Formula; Case; Functional; Remark; log10(K_eq) at T = 25 °C; ΔG° of reaction at 25 °C [kJ/mol]
aqueous equilibrium [Hf(OH)4(H2O)2] + H3P2O7⁻ + H⁺ ⇌ [Hf(H2P2O7)(OH)2(H2O)4]; ligand, in any protonation state: pyrophosphate; ωB97M-V/SMD//B3LYP-D4 with 12 explicit outer waters; "not checked against measurements, and ωB97M-V/SMD's mean absolute error on binding constants is 2.5 log units; a species often fell apart among outer waters"; 13.2; -75.4